Calculated properties

| compound | symmetry | case | method | result |
|---|---|---|---|---|
| NaCl-type GaTe | - | - | LDA | electronic density of states near the Fermi level (within about 0.2 eV) 0.418 states/eV per atom; mean Fermi velocity ⟨v_F⟩ 11.00 10⁵ m/s |
| Ti3Ru2 | P4/mmm | (110) surface, 8.6 Å film | r2SCAN | electronic density of states near the Fermi level (within about 0.2 eV) 0.689 states/eV per atom |
| LaScGa2 | Fm-3m | - | r2SCAN+SOC | electronic density of states near the Fermi level (within about 0.2 eV) 0.466 states/eV per atom; mean Fermi velocity ⟨v_F⟩ 5.097 10⁵ m/s |
| (100) NbPt4Pd2 surface | #12 | film thickness 8.7 Å | HSE12 | electronic density of states near the Fermi level (within about 0.2 eV) 0.444 states/eV per atom |
| ordered ScTe0.5S0.5 | #160 | - | r2SCAN+rVV10 | electronic density of states near the Fermi level (within about 0.2 eV) 0.225 states/eV per atom; mean Fermi velocity ⟨v_F⟩ 2.834 10⁵ m/s |
| (010) Ru3CuAl6 surface | #38 | film thickness 8.7 Å | LDA | electronic density of states near the Fermi level (within about 0.2 eV) 0.426 states/eV per atom |
| NbVMo2B4 | Amm2 | (010) surface, 6.3 Å film | HSE06 | electronic density of states near the Fermi level (within about 0.2 eV) 0.369 states/eV per atom |
| (100) Fe2B surface | #140 | film thickness 5.0 Å | HSE06 | electronic density of states near the Fermi level (within about 0.2 eV) 0.253 states/eV per atom; spin polarisation near the Fermi level -17.07 %; maximum local spin moment 2.953 Bohr magnetons |
| (110) Y3NbRu4 surface | #123 | film thickness 9.3 Å | PBEsol | electronic density of states near the Fermi level (within about 0.2 eV) 0.922 states/eV per atom |
| (001) V6Mo2Mn surface | #12 | film thickness 12.6 Å | PBEsol | electronic density of states near the Fermi level (within about 0.2 eV) 1.065 states/eV per atom |
| IrGaGe2 | Cmcm | (001) surface, 11.7 Å film | OFR2 | electronic density of states near the Fermi level (within about 0.2 eV) 0.328 states/eV per atom |
| YCu4Zn2 | I4/mmm | - | PBEsol | electronic density of states near the Fermi level (within about 0.2 eV) 0.467 states/eV per atom |